First-principles data

wurtzite MgTe [P63mc], +1.5% shear strain between [11-20] and [1-100]; revPBE0; calculated VBM–CBM gap 4.0 eV; vs measured: unstrained MgTe (β, wurtzite, P63mc): band gap 3.49 eV (direct)
IrLaBa [P3m1]; r2SCAN meta-GGA (remark: without LO-TO splitting); maximum zone-center phonon frequency (no LO-TO splitting) 128 cm^-1
TeAsCl [P63mc], +2.4% uniaxial strain along [1-100], other dimensions held; rVV10; strain energy per atom 3.373 meV/atom; σ_uniaxial (tensile > 0) 1.602 GPa
TiPbF6 [Fm-3m]; GGA-PBEsol; reciprocal of the direction-averaged inverse hole effective mass 0.667 m0; G_Hill 17.95 GPa; aggregate Young's modulus Y (VRH) 48.56 GPa; C11 135.5 GPa; C12 14.57 GPa